DFT-PBE run on monoclinic Ag2Cu3PdSn2 (space group Pm), -2.4% strain applied along the [100] axis finished: N(E) within ~0.2 eV of EF = 0.324 states/eV per atom, axial stress under uniaxial loading (tensile positive) = -1.788 GPa
DFT-PBEsol run on rhombohedral Al2B6Ru (space group R-3m) finished: N(E) within ~0.2 eV of EF = 0.435 states/eV per atom
DFT-r2SCAN run on YHfFe4 (space group F-43m), spins ferromagnetic finished: N(E) within ~0.2 eV of EF = 0.343 states/eV per atom, spin polarization near the Fermi level = -26.46 %, maximum atom-resolved spin moment = 2.282 Bohr magnetons
DFT-PBE run on monoclinic ordered RuGe0.5Si0.5 (space group P21/m) finished: N(E) within ~0.2 eV of EF = 0.736 states/eV per atom
rVV10 run on trigonal Au3Co2In3 (space group P3m1), +3% strain applied along the [0001] axis finished: N(E) within ~0.2 eV of EF = 0.670 states/eV per atom, spin polarization near the Fermi level = -29.30 %, maximum atom-resolved spin moment = 1.756 Bohr magnetons, axial stress under uniaxial loading (tensile positive) = 0.207 GPa
DFT (LDA) run on V6PbGe (space group P-6m2) finished: N(E) within ~0.2 eV of EF = 1.283 states/eV per atom
RPBE run on RbCuTaN2 (space group P-4m2) finished: N(E) within ~0.2 eV of EF = 0.612 states/eV per atom
DFT-PBE run on face-centered cubic Ni finished: N(E) within ~0.2 eV of EF = 1.602 states/eV per atom, ⟨vF⟩ = 2.935 10⁵ m/s, spin polarization near the Fermi level = -78.97 %, maximum atom-resolved spin moment = 0.662 Bohr magnetons; vs observed: ordered moment 0.6 μB (fcc, for Ni, 0 K, neutron diffraction)
AM05 run on rhombohedral Al2C3Ta5 (space group R-3m), under an applied pressure of 4 GPa finished: N(E) within ~0.2 eV of EF = 0.188 states/eV per atom
DFT (LDA) run on orthorhombic CHfN4Nb3Zr (space group Imm2), -3% biaxial strain in (001), no Poisson relaxation finished: N(E) within ~0.2 eV of EF = 0.378 states/eV per atom
r2SCAN+rVV10 run on orthorhombic PdPtSi2 (space group Pmn21) finished: N(E) within ~0.2 eV of EF = 0.215 states/eV per atom
DFT-r2SCAN run on HfGe2 (space group Cmcm), +1% biaxial strain in the (001) plane finished: N(E) within ~0.2 eV of EF = 0.271 states/eV per atom, total energy per atom referenced to zero strain = 2.438 meV atom⁻¹, avg. in-plane stress (+ = tension) = 2.237 GPa
LDA (VWN) run on tetragonal ordered Sr0.5Ca0.5AlO3 (space group P4/mmm), -1.5% strain applied along the [001] axis finished: N(E) within ~0.2 eV of EF = 0.644 states/eV per atom
DFT-r2SCAN run on orthorhombic Ge2NbSi2Ti3 (space group Pmmm) finished: N(E) within ~0.2 eV of EF = 0.542 states/eV per atom
LDA (VWN) run on rhombohedral CuO2Ti (space group R3m) finished: N(E) within ~0.2 eV of EF = 0.501 states/eV per atom, ⟨vF⟩ = 3.044 10⁵ m/s
DFT-PBE run on monoclinic Nb3W4 (space group Cm), +3% shear, axes [010] and [001] (remark: doubtful: the differences between the cells may be largely numerical noise or rounding) finished: N(E) within ~0.2 eV of EF = 0.552 states/eV per atom
DFT-PBEsol run on NbTi3Ge4 (space group Pmmm), +1.5% shear strain between [100] and [001] finished: N(E) within ~0.2 eV of EF = 0.584 states/eV per atom, total energy per atom referenced to zero strain = 1.799 meV atom⁻¹, shear stress = 2.422 GPa
PBE+D3(BJ) run on rhombohedral PbS4SnZn (space group R3m), fixed PbZnGeS4 cell finished: N(E) within ~0.2 eV of EF = 0.298 states/eV per atom
vdW-DF-cx run on Pb2ZrNbO6 (space group I4mm) finished: N(E) within ~0.2 eV of EF = 0.370 states/eV per atom
DFT-r2SCAN run on tetragonal Fe6NiPd (space group P4/mmm), biaxially strained by -3% in the (001) plane finished: N(E) within ~0.2 eV of EF = 0.746 states/eV per atom, spin polarization near the Fermi level = -64.98 %, maximum atom-resolved spin moment = 2.937 Bohr magnetons
LAK run on Cu3Au-type InPt3 finished: N(E) within ~0.2 eV of EF = 0.748 states/eV per atom, ⟨vF⟩ = 4.085 10⁵ m/s
DFT-PBE run on monoclinic CaP4Pd4Zr (space group C2/m), +1% biaxial strain in (100), no Poisson relaxation finished: N(E) within ~0.2 eV of EF = 0.353 states/eV per atom, total energy per atom referenced to zero strain = 2.523 meV atom⁻¹, avg. in-plane stress (+ = tension) = 2.501 GPa
DFT-r2SCAN run on orthorhombic C4MoTaW2 (space group Amm2), fixed TaW2MoN4 cell finished: N(E) within ~0.2 eV of EF = 0.336 states/eV per atom
DFT-PBE run on monoclinic Ir7Ni (space group C2/m), +2.4% biaxial strain in (100), no Poisson relaxation finished: N(E) within ~0.2 eV of EF = 1.165 states/eV per atom
DFT (LDA) run on TaTe2, sheet, +3% in-plane biaxial strain finished: N(E) within ~0.2 eV of EF = 0.928 states/eV per atom, total energy per atom referenced to zero strain = 18.52 meV atom⁻¹, avg. in-plane σ2D (tension > 0) = 2.829 N/m
DFT-PBEsol run on tetragonal BMn3N3 (space group P4/mmm) finished: N(E) within ~0.2 eV of EF = 0.646 states/eV per atom, spin polarization near the Fermi level = -14.78 %, maximum atom-resolved spin moment = 2.449 Bohr magnetons
DFT-PBE run on tetragonal BaNbO6SrZr (space group P4mm) finished: N(E) within ~0.2 eV of EF = 0.233 states/eV per atom
DFT-r2SCAN run on rhombohedral ordered Hf0.5Zr0.5C (space group R-3m), biaxially strained by +2% in the (0001) plane finished: N(E) within ~0.2 eV of EF = 0.130 states/eV per atom, total energy per atom referenced to zero strain = 16.33 meV atom⁻¹, avg. in-plane stress (+ = tension) = 9.901 GPa
DFT-PBEsol run on CoCuIn2 (space group P-6m2), at 9 GPa finished: N(E) within ~0.2 eV of EF = 0.652 states/eV per atom, spin polarization near the Fermi level = -30.58 %, maximum atom-resolved spin moment = 0.613 Bohr magnetons
DFT-PBEsol run on Ga2Se2Te, sheet finished: N(E) within ~0.2 eV of EF = 0.278 states/eV per atom
DFT-r2SCAN run on cubic Ga3Li (space group Pm-3m), biaxially strained by -2.4% in the (111) plane finished: N(E) within ~0.2 eV of EF = 0.304 states/eV per atom, total energy per atom referenced to zero strain = 5.530 meV atom⁻¹, avg. in-plane stress (+ = tension) = -2.533 GPa
revTPSS run on tetragonal AlCoFe2 (space group P4/mmm) finished: N(E) within ~0.2 eV of EF = 0.744 states/eV per atom, ⟨vF⟩ = 2.531 10⁵ m/s, spin polarization near the Fermi level = -72.84 %, maximum atom-resolved spin moment = 2.456 Bohr magnetons